Computed values

NaSnB6 (space group Cmce) / r²SCAN / net magnetic moment 0.00 μB per atom
CoCu2Ga2 (space group I4/mmm, tetragonal) / r²SCAN / net magnetic moment 0.16 μB per atom
CaO3Pt (space group P21/m, monoclinic) / r²SCAN / net magnetic moment 0.00 μB per atom
PbRh2O4 (space group Pmmn) / r²SCAN / net magnetic moment 0.00 μB per atom
LiMg6N4 (space group P-43m, cubic) / GGA-PBEsol / net magnetic moment 0.00 μB per atom
Ge2Pd5Sn (space group I4/mcm, tetragonal) / GGA-PBEsol / net magnetic moment 0.00 μB per atom
AgSc2Te4Tl (space group Cmcm, orthorhombic) / r²SCAN / net magnetic moment 0.00 μB per atom
IrPS (space group Pca21, orthorhombic) / r²SCAN / net magnetic moment 0.00 μB per atom
CdZn2Te3 (space group Cc) / r²SCAN / net magnetic moment 0.00 μB per atom
GeSbTe3 (space group R-3, rhombohedral) / HSE06+D3 / net magnetic moment 0.00 μB per atom
Rb2PdSnTe4 (space group I4/mcm) / r2SCAN+rVV10 / net magnetic moment 0.00 μB per atom
FeKO4Pt (space group Pmc21, orthorhombic) / r2SCAN+U / net magnetic moment 0.00 μB per atom
Cl2HgPtTe2 (space group P-3m1, trigonal) / r2SCAN+rVV10 / net magnetic moment 0.00 μB per atom
Sb2Zn (space group I-42d, tetragonal) / r2SCAN+rVV10 / net magnetic moment 0.00 μB per atom
KMoO4Tl (space group C2/m, monoclinic) / r2SCAN+rVV10 / net magnetic moment 0.00 μB per atom
Li2NiSi (space group F-43m) / GGA-PBEsol / net magnetic moment 0.00 μB per atom
CuGd2MnO6 (space group P21/c, monoclinic) / r2SCAN+U (remark: the magnetic order is undecided) / net magnetic moment 1.70 μB per atom
H14N4O14Zn5 (space group C2/m, monoclinic) / r2SCAN+rVV10 / net magnetic moment 0.00 μB per atom
K3SrTe (space group P4/nmm, tetragonal) / r²SCAN / net magnetic moment 0.09 μB per atom
CaFeO3 (space group Pnma, orthorhombic) / r2SCAN+U / net magnetic moment 0.80 μB per atom
CaCdSeS (space group R3m) / HSE06+D3 / net magnetic moment 0.00 μB per atom
Cu2I4Zn (space group Cmcm, orthorhombic) / r2SCAN+rVV10 / net magnetic moment 0.00 μB per atom
Ca4DyO5 (space group I4/m) / HSE06 (remark: 4f moments left out) / net magnetic moment 0.00 μB per atom
GaSbO4 (space group Cmmm) / r²SCAN / net magnetic moment 0.00 μB per atom